## Li2AlTeI3 (Cm, no. 8)
r²SCAN+rVV10 results
lowest zone-center optical phonon frequency: 30 cm-1
highest phonon frequency at Γ with the non-analytical term correction: 393 cm-1
mean polar phonon frequency: 83 cm-1

## rubidium sodium zinc telluride (RbNaZnTe2) (C2/c, no. 15)
r²SCAN+rVV10 results
lowest zone-center optical phonon frequency: 26 cm-1
highest phonon frequency at Γ with the non-analytical term correction: 206 cm-1

## NaZr2CO2 (P-3m1, no. 164)
GGA-PBEsol results
lowest zone-center optical phonon frequency: 147 cm-1
maximum phonon frequency ω_max at the Gamma point (no NAC): 644 cm-1

## Li2Si7O15 (Aem2, no. 39)
r²SCAN+rVV10 results
lowest zone-center optical phonon frequency: 39 cm-1
highest phonon frequency at Γ with the non-analytical term correction: 1284 cm-1

## magnesium cadmium phosphide (MgCd2P2) (P-3m1, no. 164)
r²SCAN+rVV10 results
lowest zone-center optical phonon frequency: 82 cm-1
highest phonon frequency at Γ with the non-analytical term correction: 308 cm-1
mean polar phonon frequency: 158 cm-1

## ScGaN2 (Pmc21)
r²SCAN+rVV10 results
lowest zone-center optical phonon frequency: 114 cm-1
highest phonon frequency at Γ with the non-analytical term correction: 757 cm-1
mean polar phonon frequency: 462 cm-1

## TlGaSe2 (I4/mcm)
r²SCAN+rVV10 results
lowest zone-center optical phonon frequency: 19 cm-1
highest phonon frequency at Γ with the non-analytical term correction: 276 cm-1
mean polar phonon frequency: 27 cm-1

## ZnAl2SiP4 (P222_1, no. 17)
r²SCAN+rVV10 results
lowest zone-center optical phonon frequency: 100 cm-1
highest phonon frequency at Γ with the non-analytical term correction: 517 cm-1

## NaLiRa2F6 (Fm-3m)
r²SCAN+rVV10 results
lowest zone-center optical phonon frequency: 66 cm-1
highest phonon frequency at Γ with the non-analytical term correction: 482 cm-1
mean polar phonon frequency: 122 cm-1

## TlTaBr8 (P-1)
r²SCAN+rVV10 results
lowest zone-center optical phonon frequency: -7 cm-1
highest phonon frequency at Γ with the non-analytical term correction: 251 cm-1

## Al2TeS4 (C2/m, no. 12)
r²SCAN+rVV10 results
lowest zone-center optical phonon frequency: 33 cm-1
highest phonon frequency at Γ with the non-analytical term correction: 542 cm-1

## hafnium titanium hydride (HfTiH3) (R3m, no. 160)
GGA-PBEsol results
lowest zone-center optical phonon frequency: 124 cm-1
maximum phonon frequency ω_max at the Gamma point (no NAC): 1421 cm-1
frequency ω for in-phase motion of hydrogen and its periodic copies: 1262 cm-1

## potassium tin tantalum sulfide (KSnTaS5) (P1, no. 1)
r²SCAN+rVV10 results
lowest zone-center optical phonon frequency: 41 cm-1
highest phonon frequency at Γ with the non-analytical term correction: 448 cm-1

## magnesium platinum hydride (MgPt3H) (Pm-3m, no. 221)
GGA-PBE results
lowest zone-center optical phonon frequency: -404 cm-1
maximum phonon frequency ω_max at the Gamma point (no NAC): 247 cm-1

## sodium aluminum tetrafluoride (Cmcm, no. 63)
r²SCAN+rVV10 results
lowest zone-center optical phonon frequency: -21 cm-1
highest phonon frequency at Γ with the non-analytical term correction: 761 cm-1

## sulvanite-type copper tantalum selenide
r²SCAN+rVV10 results
lowest zone-center optical phonon frequency: 74 cm-1
frequency of the highest phonon mode: 285 cm-1

## rubidium mercury sulfide (Rb6HgS4) (P6_3mc, no. 186)
r²SCAN+rVV10 results
lowest zone-center optical phonon frequency: 42 cm-1
highest phonon frequency at Γ with the non-analytical term correction: 250 cm-1
mean polar phonon frequency: 132 cm-1

## GaTeCl (Pnnm, no. 58)
r²SCAN+rVV10 results
lowest zone-center optical phonon frequency: 23 cm-1
highest phonon frequency at Γ with the non-analytical term correction: 380 cm-1

## rubidium lithium bismuth fluoride (Rb2LiBiF6) (P4/mmm, no. 123)
HSE results
lowest zone-center optical phonon frequency: -103 cm-1
maximum phonon frequency ω_max at the Gamma point (no NAC): 433 cm-1

## NaInAl2Te4 (I422)
r²SCAN+rVV10 results
lowest zone-center optical phonon frequency: 30 cm-1
highest phonon frequency at Γ with the non-analytical term correction: 341 cm-1
mean polar phonon frequency: 36 cm-1

## NaBP2O7 (Aem2, no. 39)
r²SCAN+rVV10 results
lowest zone-center optical phonon frequency: 78 cm-1
highest phonon frequency at Γ with the non-analytical term correction: 1323 cm-1

## LaTe2O5Cl (P-1, no. 2)
r²SCAN+rVV10 results
lowest zone-center optical phonon frequency: 30 cm-1
highest phonon frequency at Γ with the non-analytical term correction: 786 cm-1
smallest principal static dielectric constant: 7.89

## bismuth trioxide (P-42_1c, no. 114)
r²SCAN+rVV10 results
lowest zone-center optical phonon frequency: 29 cm-1
highest phonon frequency at Γ with the non-analytical term correction: 649 cm-1

## TeCl (C2/m, no. 12)
r²SCAN+rVV10 results
lowest zone-center optical phonon frequency: 42 cm-1
highest phonon frequency at Γ with the non-analytical term correction: 325 cm-1
summed width of the hyperbolic frequency windows: 185 cm-1
lowest polar phonon frequency: 58 cm-1

## stannous oxide (Pca2_1, no. 29)
r²SCAN+rVV10 results
lowest zone-center optical phonon frequency: 81 cm-1
highest phonon frequency at Γ with the non-analytical term correction: 607 cm-1

## lithium scandium selenide (LiScSe2) (I4_1/amd, no. 141)
r²SCAN+rVV10 results
lowest zone-center optical phonon frequency: 84 cm-1
highest phonon frequency at Γ with the non-analytical term correction: 337 cm-1

## rubidium yttrium telluride (RbYTe2) (P6_3/mmc, no. 194)
r²SCAN+rVV10 results
lowest zone-center optical phonon frequency: 31 cm-1
highest phonon frequency at Γ with the non-analytical term correction: 195 cm-1

## potassium lithium beryllium fluoride (K2Li2Be3F10) (Fdd2, no. 43)
r²SCAN+rVV10 results
lowest zone-center optical phonon frequency: 68 cm-1

## Ga2TeS2 (I41md)
r²SCAN+rVV10 results
lowest zone-center optical phonon frequency: 55 cm-1
highest phonon frequency at Γ with the non-analytical term correction: 392 cm-1
mean polar phonon frequency: 133 cm-1

## lutetium zinc selenide (Lu2ZnSe4) (Fd-3m, no. 227)
r²SCAN+rVV10 results
lowest zone-center optical phonon frequency: 47 cm-1
frequency of the highest phonon mode: 231 cm-1

## cesium lutetium hafnium sulfide (Cs3Lu3Hf2S10) (Cm, no. 8)
r²SCAN+rVV10 results
lowest zone-center optical phonon frequency: 38 cm-1
highest phonon frequency at Γ with the non-analytical term correction: 326 cm-1

## CrB-type YGe (Cmcm, no. 63)
r²SCAN results
lowest zone-center optical phonon frequency: 111 cm-1
maximum phonon frequency ω_max at the Gamma point (no NAC): 208 cm-1